Computed values

Formula, Case, Functional, Shortest bond from adsorbate N to surface Y [Å], Shortest bond from adsorbate H to surface Y [Å], Shortest bond from adsorbate Si to surface O [Å], Largest change in Si-N bond length on adsorption [Å], Largest change in Si-H bond length on adsorption [Å], Largest change in C-N bond length on adsorption [Å]
SiH3(NMe2) adsorbed on bare bixbyite Y2O3(111), "not dissociated, surface concentration 0.52E14 cm-2", r2SCAN+rVV10, 2.67, 2.17, 1.72, 0.177, 0.116, 0.015